Calculated properties

| Compound | Space group | Method | Computed lowest direct bandgap [eV] |
|---|---|---|---|
| tetragonal ordered Cs0.5Rb0.5MgP | P4mm, no. 99 | DD-r2SCANH | 2.746 |